Calculated properties

When Ag3TaTe4 in P-43m is calculated with r2SCAN+rVV10 shifted to the HSE06 gap, the n∞ is 2.75, the electronic part of the relative permittivity (εel) is 7.57, the index of refraction n for 589 nm light is 3.20, the direct absorption edge (α = 1 μm⁻¹) is 2.49 eV, the computed absorption onset energy minus bandgap is 0.59 eV and the direct absorption edge (α = 10 μm⁻¹) is 2.63 eV.
We ran r2SCAN shifted to the HSE06 gap on Mg2BN2Cl in Pbca and found that its n∞ is 1.82, its electronic part of the relative permittivity (εel) is 3.30, its index of refraction n for 589 nm light is 1.85, its double refraction at long wavelengths is 0.078, its birefringence (λ = 589 nm) is 0.082 and its νd is 41.
We ran r2SCAN+U+rVV10 shifted to the HSE06 gap on V(BF4)2 in C2/m and found that its n∞ is 1.40, its electronic part of the relative permittivity (εel) is 1.95, its index of refraction n for 589 nm light is 1.40, its double refraction at long wavelengths is 0.029, its birefringence (λ = 589 nm) is 0.029 and its νd is 120.
We ran r2SCAN+U+rVV10 shifted to the HSE06 gap on MnGe3Br8 in R-3m and found that its n∞ is 2.31, its electronic part of the relative permittivity (εel) is 5.35, its index of refraction n for 589 nm light is 2.45, its double refraction at long wavelengths is 0.100, its birefringence (λ = 589 nm) is 0.122 and its νd is 13.
When CsTlAg2Br4 in I222 is calculated with r2SCAN shifted to the HSE06 gap with spin–orbit coupling, the n∞ is 1.99, the electronic part of the relative permittivity (εel) is 3.96, the index of refraction n for 589 nm light is 2.07, the double refraction at long wavelengths is 0.096, the birefringence (λ = 589 nm) is 0.102 and the νd is 17.
We ran r2SCAN shifted to the HSE06 gap with spin–orbit coupling on YBi15Ti12O48 in P1 and found that its n∞ is 2.40, its electronic part of the relative permittivity (εel) is 5.75, its index of refraction n for 589 nm light is 2.49, its double refraction at long wavelengths is 0.054, its birefringence (λ = 589 nm) is 0.065 and its νd is 20.
When Rb2LiBiCl6 in Fm-3m is calculated with r2SCAN shifted to the HSE06 gap with spin–orbit coupling, the n∞ is 1.86, the electronic part of the relative permittivity (εel) is 3.46, the index of refraction n for 589 nm light is 1.93, the νd is 17, the direct absorption edge (α = 1 μm⁻¹) is 3.89 eV and the computed absorption onset energy minus bandgap is 0.53 eV.
When BiSiSe3 in R-3 is calculated with r2SCAN shifted to the HSE06 gap with spin–orbit coupling, the n∞ is 3.43, the electronic part of the relative permittivity (εel) is 11.8, the index of refraction n for 589 nm light is 4.17, the double refraction at long wavelengths is 0.276, the birefringence (λ = 589 nm) is 0.408 and the direct absorption edge (α = 1 μm⁻¹) is 1.01 eV.
We ran r2SCAN shifted to the HSE06 gap on Cs3Cd2PaO6 in P-3m1 and found that its n∞ is 1.85, its electronic part of the relative permittivity (εel) is 3.40, its index of refraction n for 589 nm light is 1.90, its double refraction at long wavelengths is 0.037, its birefringence (λ = 589 nm) is 0.052 and its νd is 18.
When Li2CrV3O8 in C2/c is calculated with r2SCAN+U shifted to the HSE06 gap, the n∞ is 2.46, the electronic part of the relative permittivity (εel) is 6.05, the index of refraction n for 589 nm light is 1.98, the double refraction at long wavelengths is 0.607, the birefringence (λ = 589 nm) is 0.364 and the direct absorption edge (α = 1 μm⁻¹) is 1.59 eV.
When KSr2Cd2Sb3 in Pnma is calculated with r2SCAN+rVV10 shifted to the HSE06 gap, the n∞ is 3.30, the electronic part of the relative permittivity (εel) is 10.9, the index of refraction n for 589 nm light is 3.94, the double refraction at long wavelengths is 0.074, the birefringence (λ = 589 nm) is 0.099 and the direct absorption edge (α = 1 μm⁻¹) is 1.09 eV.
We ran r2SCAN shifted to the HSE06 gap on Sr3As4S9 in Pna21 and found that its n∞ is 2.59, its electronic part of the relative permittivity (εel) is 6.71, its index of refraction n for 589 nm light is 2.90, its double refraction at long wavelengths is 0.044, its birefringence (λ = 589 nm) is 0.148 and its direct absorption edge (α = 1 μm⁻¹) is 2.49 eV.